Calculated properties

At the SevenNet-l3i5 (machine-learned potential) level, monoclinic Au2SrBa3O4Cl2 (Cm, no. 8) shows a shear modulus (Hill average) of 12.24 GPa, a Young's modulus (Hill average) of 33.49 GPa, a Poisson's ratio (Hill average) of 0.368, a longitudinal speed of sound in a polycrystal of 3.255 km/s, a transverse speed of sound in a polycrystal of 1.486 km/s and an elastic Debye temperature of 169.0 K. According to PET-OMAD-S (machine-learned potential), monoclinic Ga2AlP2Sb (Cm, no. 8) has a shear modulus (Hill average) of 38.79 GPa, a Young's modulus (Hill average) of 97.82 GPa, a Poisson's ratio (Hill average) of 0.261, a Vickers hardness (empirical estimate) of 5.857 GPa, a longitudinal speed of sound in a polycrystal of 5.294 km/s and a transverse speed of sound in a polycrystal of 3.010 km/s.